Simulation summary

Task: estimate the r²SCAN+rVV10 result for the reaction Ta-O + HF → Ta-F + H-O of one molecule with one Ta-O bond in Ta2O5 in the amorphous state (at one 2.06 Å bond picked for a low transition state, with the attacked Ta bonded to 5 O, and the leaving O to 2 Ta at an angle of 139° to the bond, in the product) (remark: a learned potential made the glass; other bonds change too; the attacked bond doesn't fully break).
Answer: distance between the attacked Ta and the leaving O 2.32 Å, distance from the molecule-derived F to the attacked Ta site 2.31 Å, distance between the attacking molecule's fluorine and the transferring hydrogen 1.90 Å and separation between the departing oxygen and the hydrogen being transferred 0.98 Å